DFT results

HfO2 (Pca21), Si on Hf's site next to a vacancy of Hf; DFT-HSE06 (remark: the host may rearrange around Si_Hf–v_Hf(-2); v_Hf can rearrange into a lower defect); E_bind ((Si(Hf)-V(Hf))[2-] from Si(Hf)[0] + V(Hf)[2-], energy cost of separating the pair): 1.24 eV
4H-SiC (P63mc), H-S pair (H(i)–S(C)); DFT-HSE06 (remark: S_C–H_i(+3) is lower with its parts further apart); E_bind (Fermi level at the valence band maximum, energy cost of separating the pair): -0.78 eV
monoclinic ZrO2, F-Ge pair (F(i)–Ge(Zr)); DFT-HSE06 (remark: Ge_Zr–F_i can rearrange into a lower defect; the host may rearrange around F_i(0); F_i can rearrange into a lower defect); E_bind ((Ge(Zr)-F(i))[0] from Ge(Zr)[0] + F(i)[0], energy cost of separating the pair): 0.58 eV
HfZrO4 (Pc), Y on Hf's site next to a vacancy of O, an ordered alloy; DFT-HSE06; E_bind ((Y(Hf)-V(O))[+] from Y(Hf)[-] + V(O)[2+], energy cost of separating the pair): 0.66 eV; E_bind ((Y(Hf)-V(O))[0] from Y(Hf)[-] + V(O)[+], energy cost of separating the pair): 0.52 eV; E_bind ((Y(Hf)-V(O))[-] from Y(Hf)[-] + V(O)[0], energy cost of separating the pair): 0.06 eV; E_bind ((Y(Hf)-V(O))[3-] from Y(Hf)[-] + V(O)[2-], energy cost of separating the pair): -0.16 eV